Calculated properties

At the PBEsol level, C4Hf3W (C2/m) shows a bulk modulus K of 285 GPa. At the PET-OMAD-S (machine-learned potential) level, AuIrTi (C2/m) shows a bulk modulus K of 189 GPa. According to PET-OMat-S (machine-learned potential), CrMo5N8W2 (P3m1) has a bulk modulus K of 324 GPa. According to PBEsol, InAl2P2As (Cm) has a bulk modulus K of 75 GPa. At the PET-OMat-S (machine-learned potential) level, Ir3Sc2Y (P4/mmm) shows a bulk modulus K of 148 GPa. According to EAM (force field), Al3CuTi2 (P63/mmc) (remark: doubtful: it relaxed to a cell whose proportions differ from the given one's by over 8%) has a bulk modulus K of 71 GPa. According to SevenNet-0 (machine-learned potential), RuNi2Cu2 (R-3m) has a bulk modulus K of 164 GPa. According to PET-OMat-S (machine-learned potential), CoFeNi4 (Pmm2) has a bulk modulus K of 185 GPa. At the PET-MAD-S 1.6+D3(BJ) (machine-learned potential) level, InS3Si (P-31m) shows a bulk modulus K of 37 GPa. According to PBEsol, AlAsB2P2 (I-4m2) has a bulk modulus K of 124 GPa. At the HSE06 level, Ba2Se3Sr2Te (I4/mmm) shows a bulk modulus K of 38 GPa. At the PET-OMat-S (machine-learned potential) level, LaMgSn (Fmmm) shows a bulk modulus K of 50 GPa. At the HSEsol level, YSc2InC (P4/mmm) shows a bulk modulus K of 102 GPa. At the PBEsol level, Al2CsKTe4 (C2) shows a bulk modulus K of 12 GPa. According to MACE-MPA-0 (machine-learned potential), Ca4Co4GeN2Si (C2/m) has a bulk modulus K of 73 GPa. According to HSE06, O6SnSr2Ti (Fm-3m) has a bulk modulus K of 179 GPa. According to HSE06, As4CdIn2Si (I-42m) has a bulk modulus K of 60 GPa. According to MACE-MPA-0 (machine-learned potential), AgGa2AsSe2 (I-4m2) has a bulk modulus K of 51 GPa. At the r²SCAN level, rutile O2Ti (P42/mnm) shows a bulk modulus K of 236 GPa. Experimentally, it has a bulk modulus of 206 GPa (rutile). At the MACE-MPA-0 (machine-learned potential) level, Pt2Au3Ag2 (C2/m) shows a bulk modulus K of 139 GPa. According to LDA, SrCaPtAu (F-43m) has a bulk modulus K of 73 GPa. According to PBEsol, LaRhSi2 (P21/m) has a bulk modulus K of 126 GPa. According to PET-OMAD-S (machine-learned potential), Ge2TaZr2 (P4/mbm) has a bulk modulus K of 140 GPa. At the SevenNet-0 (machine-learned potential) level, BaBi8Ca3Mg4 (I4mm) shows a bulk modulus K of 22 GPa. According to PBEsol, AuTa8 (I4/mmm) has a bulk modulus K of 212 GPa. According to SevenNet-l3i5 (machine-learned potential), Al3AuSi2Y3 (P-62m) has a bulk modulus K of 85 GPa. At the PET-MAD-S 1.6 (machine-learned potential) level, AuIr3Y4 (P4/mmm) shows a bulk modulus K of 110 GPa. At the rVV10 level, Au3Br2ClTe6 (P1) shows a bulk modulus K of 35 GPa. At the PBEsol level, BrClHTl (Cm) shows a bulk modulus K of 11 GPa. At the PET-OMat-S (machine-learned potential) level, NbPdTi2 (P4/mmm) shows a bulk modulus K of 143 GPa. According to HSE06, AlRh4 (I4/m) has a bulk modulus K of 252 GPa. At the PBEsol level, Al2NY6 (Fm-3m) shows a bulk modulus K of 66 GPa.